Calculated properties

crystal; symmetry; system; functional; remark; principal ¹¹⁵In hyperfine value (smallest in size) [MHz]; principal ¹¹⁵In hyperfine value (middle in size) [MHz]; principal ¹¹⁵In hyperfine value (largest in size) [MHz]
GaInO4Zn; P2/m; F interstitial next to a Sn-for-Ga substitution, Ga and Zn ordered in rows, charge +1, spin 1/2, about Cs symmetry, nucleus: In with 6 O at 2.16 to 2.26 Å, 5.15 Å from the atom with the most spin; HSE; the isotropic part lacks core polarization; -8.28; -8.53; -8.60
cubic In2O3; -; S-for-O substitution, charge +1, spin 1/2, about C1 symmetry, nucleus: In with 6 O at 2.11 to 2.33 Å, 4.58 Å from the atom with the most spin; HSE; "this charge is never the stable one; the isotropic part lacks core polarization"; -90.4; -107; -108